Simulation summary

Tm3Ir3Ga8 (Immm) was studied in r²SCAN, where its mean Bader basin volume (Tm) equals 15.4 Å³, its mean Bader basin volume (Ir) equals 21.3 Å³ and its mean Bader basin volume (Ga) equals 16.9 Å³.